Formula  Symmetry  Case  Theory  Remark  Result
a-In-Zn-O (cation ratio In:Zn = 1:3)  -  O atom (bonded to 4 Zn; 2.96 Å from the defect) at interstitial H (charge -1; as a hydroxyl; nearest metals Zn at 2.4 Å, Zn at 2.4 Å, Zn at 2.7 Å, Zn at 2.8 Å and Zn at 2.9 Å)  r²SCAN  such values missed their lab check; a learned potential made the glass; it may ionize in a larger cell; metals trap two of the electrons, and in HSE06 such forms are almost never as stable as charge +1; includes a lasting rearrangement of the glass  ¹⁷O quadrupole coupling constant (C_Q) -2.16 MHz; EFG tensor asymmetry 0.84
β-Si3N4  P63/m  Nb on Si's site, charge -1, spin 1, about Cs symmetry, nucleus: Si with 4 N at 1.69 to 1.75 Å, 3.34 Å from the atom with the most spin, mean of 2 alike  HSE  the isotropic part lacks core polarization  ²⁹Si HFC Axx (principal value of smallest magnitude) -17.9 MHz; intermediate-magnitude principal value of the ²⁹Si hyperfine tensor -18.2 MHz; ²⁹Si A-tensor eigenvalue of greatest magnitude -20.5 MHz
In-Ga-Zn oxide (amorphous, 4:1:1 metal atomic ratio)  -  H atom (of a hydroxyl; nearest O at 0.987 and 1.89 Å; its O has Zn at 2.12 Å (which has 5 O), In at 2.18 Å (5 O), In at 2.34 Å (6 O)) at interstitial H (charge +1; as a hydroxyl; nearest metals In at 2.5 Å, Zn at 2.5 Å, In at 2.6 Å, In at 2.8 Å and In at 3.0 Å)  r²SCAN  such values missed their lab check, which had only other elements; a learned potential made the glass  nuclear quadrupole coupling constant C_Q of ²H 0.233 MHz; EFG tensor asymmetry 0.06
germanium  -  Bi–P defect pair (Bi_Ge–P_Ge), at the measured lattice, charge +1, spin 1/2, about Cs symmetry, nucleus: P with 3 Ge at 2.37 to 2.38 Å and 1 Bi at 2.76 Å, part of the defect and with the most spin  r²SCAN on HSE06 geometries  this charge is never the stable one  atomic spin population (Voronoi partitioning) 0.231 electrons
a-In-Ga-O (cation ratio In:Ga = 3:1)  -  In atom (bonded to 6 O; 2.36 Å from the defect) at interstitial H (charge -1; as a hydroxyl; nearest metals In at 2.3 Å, In at 2.4 Å, In at 2.7 Å, In at 2.9 Å and In at 2.9 Å)  HSE06 on r²SCAN geometries  such values missed their lab check, which had only other elements; a learned potential made the glass; metals trap two of the electrons, and in HSE06 such forms are almost never as stable as charge +1; the sign means little, as η is near 1  C_Q (e²qQ/h) of ¹¹⁵In 146 MHz
hydroxylated α-cristobalite SiO₂(101) (single silanols, 4.9 OH/nm²)  -  band of the O-H stretch of weakly hydrogen-bonded OH bonded to Si (the lower in wavenumber of 2 such; one mode per cell) at the reacting site before the step O-H* + Hf(MeCp)2Me(OMe) → O-Hf(MeCp)Me(OMe)* + MeCpH, slab model with a cell area of 1.6 nm²  r²SCAN+rVV10  not checked against measurements  out-of-plane IR intensity per cell 18 km/mol
C₂H₆ surface species on a Ni₂Al₃(10-11) slab with aluminum termination  -  -  rev-vdW-DF2  -  change in zero-point vibrational energy (ZPVE) upon adsorption 0 eV; q_Bader(ads) -0.06 e; Δφ on adsorption at 1.21 nm² per adsorbate -0.13 eV; highest adsorbate normal-mode frequency (harmonic approximation) 3011 cm^-1
a-In-Zn-O (cation ratio In:Zn = 1:2)  -  Zn atom (bonded to 4 O; to 5 O without the defect; 3.02 Å from the defect) at interstitial H (charge -1; as a hydroxyl; nearest metals Zn at 2.4 Å, Zn at 2.5 Å, In at 2.9 Å, Zn at 3.0 Å and In at 3.1 Å)  r²SCAN  not checked against measurements; a learned potential made the glass; it may ionize in a larger cell; metals trap two of the electrons, and in HSE06 such forms are almost never as stable as charge +1; includes a lasting rearrangement of the glass; without the cell's charged background, about 0.2 eV higher per unit of positive charge; with the core hole its sign may differ  initial-state ΔBE(Zn 1s) vs. the Zn mean in the defect-free film 0.22 eV; defect-induced initial-state shift in the Zn 1s binding energy of the same atom 0.05 eV
the reaction Ru(acac)2(CO)2* → Ru(CH3C(O)CHC(CH2)O)(acac)(CO)2* + H* on Al/Ru-terminated RuAl(110)  -  acac: acetylacetonate  RPBE//rev-vdW-DF2  the reactant is unbound in this method, so this means little  activation barrier relative to the adsorbed reactant 0.11 eV
a-Ga-Zn-O (cation ratio Ga:Zn = 5:1)  -  O atom (bonded to 3 Ga; 2.73 Å from the defect) (the higher in coupling of 2 such) at an O vacancy with one H 2.9 Å away (charge -1; as H on metal; the missing O was bonded to 3 Ga; the metals nearest to the vacant site are Ga at 1.5 Å, Ga at 1.6 Å, Ga at 2.1 Å, Ga at 3.1 Å and Ga at 3.5 Å)  HSE06 on r²SCAN geometries  such values missed their lab check; a learned potential made the glass; metals trap two of the electrons  ¹⁷O quadrupole coupling constant (C_Q) 5.94 MHz
a single Mo adatom at a close-packed step of Pt(100)  -  -  RPBE  the same calculation in r2SCAN+rVV10 missed its lab check on metal adatoms; the adatom is metastable, as it's lower once it enters or rearranges the surface; functionals disagree on its spin  E_ads at the step foot (vs. free atom, negative = bound) -5.471 eV
a single Sn adatom on monolayer WS2  -  -  r²SCAN+rVV10  this method missed its lab check on barriers; a lower route may have been missed  activation energy for adatom hopping along the easiest direction 0.368 eV